Computed values

r2SCAN ΔSCF on HSE06 geometries predicts that an O atom (bonded to 1 W at 1.77 Å and 1 In at 2.19 Å with an angle of 147°; bonded to the added W; 0.6 Å into the bixbyite In2O3 from the interface) at W on In's site with added H (charge +3; spin moment 1 μB; at the interface) in a stack of amorphous Al₂O₃ on the (001) surface of bixbyite In₂O₃ (remark: atoms' shifts narrowly missed their lab check; one small model of the interface; the mean of any spin-split line; includes a wider rearrangement of the stack) has a core-level O 1s binding-energy shift (relative to the mean line inside the bixbyite In2O3 without the defect) of 2.01 eV. DFT (r2SCAN) gives an O atom (bonded to 2 Ga and 1 Zn; 3.05 Å from the defect) at an O vacancy holding one H (charge -1; as H on metal; the missing O was bonded to 1 In, 1 Ga and 2 Zn; nearest metals Zn at 1.9 Å, Zn at 2.0 Å, Ga at 2.0 Å, In at 2.2 Å and Zn at 2.8 Å) in amorphous oxide with a metal composition of In:Ga:Zn = 1:3:6 (remark: not checked against measurements; a learned potential made the glass; it may ionize in a larger cell; metals trap two of the electrons, and in HSE06 such forms are almost never as stable as charge +1; without the cell's charged background, about 0.2 eV higher per unit of positive charge; with the core hole its sign may differ) an initial-state O 1s core-level binding energy shift relative to the O average in the defect-free film of 0.20 eV and an initial-state chemical shift of the O 1s XPS binding energy from the same atom's defect-free value of 0.02 eV. hybrid DFT (HSE06) gives a defect pair of platinum at a substitutional site and the lithium interstitial in c-Si (charge 0, spin 1/2, about C1 symmetry, nucleus: Pt with 4 Si at 2.34 to 2.36 Å and 1 Li at 2.50 Å, part of the defect and with the most spin) (remark: transition-metal guests' couplings missed their lab check; the ground state is unsure; the orbital term is left out, and may be large) an anisotropic ¹⁹⁵Pt hyperfine coupling constant b (A∥ = a + 2b) of 265 MHz. r2SCAN+rVV10 predicts that Cl/Si₀.₅Ge₀.₅(100)-p(2×2) (buckled dimers) at 1.6 Cl nm⁻², from the clean surface (in-plane supercell area: 1.23 nm2) (remark: from a provisional projection; one random arrangement of the alloy) has a mean ICOHP per Cl-Si bond, added Cl with 1 Si neighbors of -6.85 eV and a mean ICOBI per Cl–Si bond, added Cl with 1 Si neighbors of 0.87. HSE06 on r2SCAN geometries predicts that an O atom (bonded to 2 In and 1 Ga at 1.85 to 2.17 Å) in amorphous In-Ga oxide (In:Ga = 1:1) (defect-free, quenched sample 5) (remark: such values missed their lab check; a learned potential made the glass) has a NQCC C_Q for ¹⁷O of 6.26 MHz. DD-PBE0 on HSE06 geometries gives a defect pair of calcium incorporated on the gallium sublattice and fluorine incorporated on the oxygen sublattice in monoclinic Ga₂O₃ (charge state +1, S = 1/2, at the O site coordinated by 3 Ga (mean bond length 1.91 Å) and the Ga site coordinated by 6 O (mean bond length 2.00 Å), approximately C1 symmetry) a total net spin on calcium atoms of 0.00 electrons, a total net spin on fluorine atoms of 0.00 electrons, a total net spin on gallium atoms of -0.01 electrons and a total net spin on oxygen atoms of 1.02 electrons. hybrid DFT (HSE06) predicts that a near-interface In vacancy at HfO₂ on In-terminated InAs(001) (6.7 Å into the InAs from interface 2, the lower cation-terminated (001) face of InAs against HfO2, at a site bonded to 4 As, Fermi level at the VBM of InAs, against tetragonal In) (remark: one site in one model; the defect moves or rebonds away from this site; a hybrid's energy for a metal is a doubtful reference; not checked against measurements) has a formation energy of the defect with charge q = +3 of 2.25 eV, a formation energy of the defect with charge q = +2 of 2.82 eV, a formation energy of the defect with charge q = +1 of 2.50 eV and a formation energy of the defect with charge q = 0 of 3.32 eV. r2SCAN on r2SCAN+rVV10 geometries predicts that a surface N atom (bonded to H and Si, and to Sb of the adsorbate; accepting an H bond from N, donating an H bond to N; level with the adsorbate-free surface's top heavy atom) beside the adsorbed product of the step N-H* + Sb(OEt)3 → N-Sb(OEt)2* + EtOH on β-Si₃N₄(0001) surface with 6.0 NH₂ and 6.0 NH groups per nm² (coverage 0.67 × 10¹⁴ cm⁻²) (remark: the product may have lower forms; less sure, as electrons probably drifted into a level that the hole pulls down) has a Bader charge of N with the core hole (hole charge included) of -1.46 e. rev-vdW-DF2 predicts that adsorbed SiH₂I₂ → adsorbed SiHI₂ + adsorbed H on Ni/Si-terminated NiSi(111) bearing 1.3 iPr-amd ligands per nm² (1.54 nm² cell, iPr-amd: N,N'-diisopropylacetamidinate) has a Si–H distance in the transition state, breaking bond of 1.59 Å, a ν_imag of the transition state (magnitude, slab frozen) of 40 cm-1, a Bader charge on the adsorbate in the transition state (net) of -0.15 e and a ZPE difference between transition state and initial state of -0.05 eV. r2SCAN on r2SCAN+rVV10 geometries gives a C atom (in C4H10O3P; bonded to 3 H and C) of reacted BuPO3H2 (split into C4H10O3P (on Mo) and H (on O)) on Mo(110)-(2×1) with 0.5 ML of O in threefold hollow sites (coverage 0.55 × 10¹⁴ cm⁻²) (remark: other products may be lower) a C Bader charge (ground state) of -0.03 e. vdW-DF2 gives the ethanol/Nb(110) adsorption system with a clean substrate surface (coverage 0.81 per nm², reacted: split into C2H5O (on Nb) and H (on Nb), 1 O-H bond opened) (remark: the same calculation in r2SCAN+rVV10 missed its lab check; other products may be lower) an adsorption energy of the reacted state relative to the gas-phase molecule (negative if exothermic) of -3.03 eV. optB88-vdW on rev-vdW-DF2 geometries predicts that an ordered monolayer of the amine C10H6F17N (R-NH2 → RNH2*, R = 1H,1H,2H,2H-perfluorodecyl) on bare tetragonal SrTiO3(001), TiO2-ended (3.3 molecules per square nanometre, with 1 in the computational cell) (remark: this kind of calculation missed its lab check; such changes were mostly too negative) has a work function shift relative to the uncoated surface, from the vacuum potential step in the absence of band bending of -0.47 eV.